Computed values

1. Ca + Xe system (two neutral atoms in free space), lowest state found, head-on (180° c.m. scattering), c.m. energies: scalar-relativistic r2SCAN (remark: not checked against measurements) distance of closest approach (at 1 eV) 2.682 Å, distance of closest approach (at 3 eV) 2.299 Å, distance of closest approach (at 10 eV) 1.913 Å, distance of closest approach (at 30 eV) 1.564 Å, distance of closest approach (at 100 eV) 1.187 Å, distance of closest approach (at 300 eV) 0.881 Å